First-principles data

In3AlPAs3 [#160], ε_[1-100] = +3%, uniaxial by PBEsol → energy difference ΔE with respect to the unstrained lattice 5.983 meV/atom, tension-positive uniaxial stress 2.473 GPa
CdZn3SeTe3 [#38], biaxial ε∥ = +1%, (010) plane by PBEsol → energy difference ΔE with respect to the unstrained lattice 1.587 meV/atom, average in-plane stress (σxx + σyy)/2 (tensile > 0) 0.904 GPa
Be2Hg2ZnS5 [#119], ε_[110] = -2.4%, uniaxial by PET-MAD-S 1.6 (machine-learned potential) → energy difference ΔE with respect to the unstrained lattice 1.968 meV/atom, tension-positive uniaxial stress -1.334 GPa
MgZnO2 [#141], (001) in-plane biaxial strain of -2.25%, no out-of-plane cell relaxation by rigid-ion Morse (force field) → energy difference ΔE with respect to the unstrained lattice 13.66 meV/atom, average in-plane stress (σxx + σyy)/2 (tensile > 0) -11.29 GPa
Sc2SSe2 [#71], biaxial ε∥ = +1.5%, (001) plane by PBEsol → energy difference ΔE with respect to the unstrained lattice 4.590 meV/atom, average in-plane stress (σxx + σyy)/2 (tensile > 0) 2.281 GPa
BaTeSe2 [#99], (001) in-plane biaxial strain of +2%, no out-of-plane cell relaxation by WC → energy difference ΔE with respect to the unstrained lattice 11.29 meV/atom, average in-plane stress (σxx + σyy)/2 (tensile > 0) 2.735 GPa
BeAg2TiS4 [#121], ε_[100] = -2%, uniaxial by PBEsol → energy difference ΔE with respect to the unstrained lattice 0.832 meV/atom, tension-positive uniaxial stress -0.667 GPa
GaAl3N4 [P-4m2], -1.2% biaxial strain in the (001) plane by r²SCAN → energy difference ΔE with respect to the unstrained lattice 3.028 meV/atom, average in-plane stress (σxx + σyy)/2 (tensile > 0) -3.677 GPa
Ca2SSe [#123], (001) in-plane biaxial strain of +1.5%, no out-of-plane cell relaxation by PET-OMat-S+D3(BJ) (machine-learned potential) → energy difference ΔE with respect to the unstrained lattice 4.662 meV/atom, average in-plane stress (σxx + σyy)/2 (tensile > 0) 2.022 GPa
Sb2SO6 [C2/c], -2.25% biaxial strain in the (010) plane, other dimensions held by r²SCAN → energy difference ΔE with respect to the unstrained lattice 3.695 meV/atom, average in-plane stress (σxx + σyy)/2 (tensile > 0) -1.997 GPa
VRh3 [#221], ε_[111] = -0.75%, uniaxial by MACE-MPA-0 (machine-learned potential) → energy difference ΔE with respect to the unstrained lattice 1.071 meV/atom, tension-positive uniaxial stress -3.290 GPa
In2Al5P3As4 [#160], ε_[0001] = -4.5%, uniaxial by r²SCAN → energy difference ΔE with respect to the unstrained lattice 20.22 meV/atom, tension-positive uniaxial stress -6.093 GPa
LiAg3I4 [#121], (001) in-plane biaxial strain of +3%, no out-of-plane cell relaxation by PBEsol+D3 → energy difference ΔE with respect to the unstrained lattice 10.38 meV/atom, average in-plane stress (σxx + σyy)/2 (tensile > 0) 1.489 GPa
CZSiS [#31], +2.25% [001] uniaxial strain, lateral dimensions fixed by PBEsol → energy difference ΔE with respect to the unstrained lattice 4.834 meV/atom, tension-positive uniaxial stress 3.860 GPa
copper, biaxial ε∥ = +1.5%, (110) plane by EAM (force field) → energy difference ΔE with respect to the unstrained lattice 3.828 meV/atom, average in-plane stress (σxx + σyy)/2 (tensile > 0) 3.420 GPa
PbBr3 [#12], +3.38% shear deformation between [100] and [010] by rev-vdW-DF2 → energy difference ΔE with respect to the unstrained lattice 1.434 meV/atom, shearing stress 0.347 GPa
SrZnCdF6 [#149], biaxial ε∥ = +1%, (0001) plane by LDA → energy difference ΔE with respect to the unstrained lattice 0.682 meV/atom, average in-plane stress (σxx + σyy)/2 (tensile > 0) 0.794 GPa
Al5C3N [#186], ε_[11-20] = -0.5%, uniaxial by r²SCAN → energy difference ΔE with respect to the unstrained lattice 0.275 meV/atom, tension-positive uniaxial stress -1.565 GPa
magnesium carbodiimide [#166], ε_[0001] = +3%, uniaxial by r²SCAN → energy difference ΔE with respect to the unstrained lattice 11.17 meV/atom, tension-positive uniaxial stress 11.29 GPa
RbTlCuAuI4 [#5], ε_[100] = +0.5%, uniaxial by PBEsol → energy difference ΔE with respect to the unstrained lattice 0.063 meV/atom, tension-positive uniaxial stress 0.107 GPa
Mg3Zn2O5 [#166], biaxial ε∥ = +0.8%, (0001) plane by rigid-ion Morse (force field) → energy difference ΔE with respect to the unstrained lattice 1.327 meV/atom, average in-plane stress (σxx + σyy)/2 (tensile > 0) 2.811 GPa
InGa4AlSb6 [#156], -4.5% [11-20] uniaxial strain, lateral dimensions fixed by PBEsol → energy difference ΔE with respect to the unstrained lattice 18.06 meV/atom, tension-positive uniaxial stress -4.575 GPa
ScGaAl2N4 [P3m1], +1% uniaxial strain along [0001], other dimensions held by PET-OMat-S (machine-learned potential) → energy difference ΔE with respect to the unstrained lattice 1.050 meV/atom, tension-positive uniaxial stress 2.857 GPa
GaAl3BP5 [#160], biaxial ε∥ = -2%, (0001) plane by r²SCAN → energy difference ΔE with respect to the unstrained lattice 9.975 meV/atom, average in-plane stress (σxx + σyy)/2 (tensile > 0) -4.380 GPa
Mg2Zn3O5 [#139], biaxial ε∥ = +3%, (001) plane by PET-OMAD-S+D3(BJ) (machine-learned potential) → energy difference ΔE with respect to the unstrained lattice 14.14 meV/atom, average in-plane stress (σxx + σyy)/2 (tensile > 0) 7.298 GPa
WMo2Cr [F-43m], -2.25% biaxial strain in the (001) plane by LAK → energy difference ΔE with respect to the unstrained lattice 27.88 meV/atom, average in-plane stress (σxx + σyy)/2 (tensile > 0) -13.21 GPa
Ca5B3O9F [#8], ε_[010] = +0.75%, uniaxial by MACE-MPA-0 (machine-learned potential) → energy difference ΔE with respect to the unstrained lattice 0.258 meV/atom, tension-positive uniaxial stress 0.841 GPa
MgCdSSe [#25], (010) in-plane biaxial strain of +1.6%, no out-of-plane cell relaxation by r²SCAN → energy difference ΔE with respect to the unstrained lattice 4.580 meV/atom, average in-plane stress (σxx + σyy)/2 (tensile > 0) 1.893 GPa
CdZn4Se2Te3 [#160], ε_[1-100] = -1%, uniaxial by PET-OMat-S (machine-learned potential) → energy difference ΔE with respect to the unstrained lattice 0.458 meV/atom, tension-positive uniaxial stress -0.527 GPa
ScRuCo2C [#123], biaxial ε∥ = +2%, (001) plane by PET-OMat-S (machine-learned potential) → energy difference ΔE with respect to the unstrained lattice 11.49 meV/atom, average in-plane stress (σxx + σyy)/2 (tensile > 0) 7.419 GPa
molybdenum dinitride [#194], ε_[11-20] = -2.4%, uniaxial by r2SCAN+rVV10 → energy difference ΔE with respect to the unstrained lattice 8.715 meV/atom, tension-positive uniaxial stress -12.29 GPa
mercuric telluride [#216], ε_[110] = -1.5%, uniaxial by PBEsol+D3(BJ) → energy difference ΔE with respect to the unstrained lattice 0.837 meV/atom, tension-positive uniaxial stress -0.553 GPa